[HSE06+D3(BJ)] NpSeO5 [P2_1/m], atomically thin sheet, 1 ML (remark: doubtful: the result may owe much to the strain of another method's geometry): EA = 4.68 eV
[GGA-PBEsol] double perovskite La2NiPtO6, neutral O-site vacancy (V_O) (site 3 of 3), 40 atoms/cell: total spin magnetic moment of the cell = 8 μB, largest atomic spin magnetic moment = 1.434 μB